compound  symmetry  system  theory  remark  result
SnHfSe2Te2  P-3m1, no. 164  uniaxial strain ∥ [0001]: -3.6%, transverse dimensions constant  HSE12s  -  computed energy gap 0.00 eV
OsCs2O2F4  C2/m, no. 12  -  DFT-r2SCAN  -  static dielectric constant 7.3
Al3PtWTi  Amm2, no. 38  -  DFT-r2SCAN  -  electronic DOS in a window of about ±0.2 eV centered on the Fermi energy 0.333 states/eV per atom; ħω_p (directional average) 2.937 eV; bulk resistivity × MFP, directional mean 25.50 10⁻¹⁶ Ω m²
BiSnPd4  F-43m, no. 216  lattice parameters set to Ag4SnBi values  DFT-PBEsol  without LO-TO splitting  top zone-centre optical mode 206 cm-1
BiMgK  P4/nmm, no. 129  pressure: 8 GPa  DFT-r2SCAN  -  lowest zone-centre optic mode frequency (negative when imaginary) 63.47 cm-1
LaPdGa  P-6m2  -  DFT-HSE06  -  E_form -0.95 eV/atom
Ga3ZrHf2  Cmmm, no. 65  -  DFT-HSE06  -  electronic DOS in a window of about ±0.2 eV centered on the Fermi energy 0.503 states/eV per atom
baddeleyite-type NbNO  P2_1/c, no. 14  -  HSE06+BSE  -  refractive index at λ = 589 nm from the Bethe–Salpeter equation 3.281
V3Cr5  P4/mmm  -  DFT-HSE06  -  volume 11.7 A^3/atom
CaRb2Cl4  I4/mmm, no. 139  -  DFT-HSE06  -  computed min. direct gap 6.312 eV
cubic potassium metatantalate  -  starting from the P4mm structure  DFT (LDA)  -  energy difference ΔE with respect to the Pm-3m phase 0.08 meV atom⁻¹
Ga3Al2AsSb4  Imm2  +1.5% uniaxial strain along [010], other dimensions held  evGW0@r²SCAN  -  computed energy gap 0.95 eV
Zn2FePd3  P4/mmm, no. 123  -  MS-B86bl  -  volume 13.9 A^3/atom
Bi2LaO4Br  P4/mmm, no. 123  [100] axis strained uniaxially by -1.6%  PET-OMAD-S (machine-learned potential)  -  volume 18.0 A^3/atom
Ni3In2Ge  P6/mmm  -2.4% biaxial strain in the (11-20) plane, other dimensions held  DFT-HSE06  without LO-TO splitting  top zone-centre optical mode 338 cm-1
SnCeMg  I4/mmm, no. 139  under biaxial strain of +1% in the (100) plane  DFT-HSE06  -  magnetization M 0.39 Bohr magnetons per atom